Simulation summary

1. a free-standing (001) film of 6 cation layers cut from polar orthorhombic (Pca21) HfO2, polar axis c, 1×2 cell, with 2 × (OH⁻ added on the positive face and H⁺ added on the negative face), doped with 1 La for Hf and 1 interstitial H per 52 Å² cell, dopants in the middle layers: r2SCAN+rVV10 (remark: not checked against measurements) effective coordination number averaged over La sites 6.1, ⟨d_bond⟩ of La 2.372 angstrom, average Bader charge on the lanthanum atoms 2.15 e, closest La···H contact distance 3.16 angstrom, mean change in the vectors of bonds distant from the dopant sites 0.13 angstrom